{"formula": "Hf₃ZrO₈", "sg": "#121", "case": "(001) biaxial strain, ε = -1%", "xc": "DFT (PBEsol)", "static k value": 51}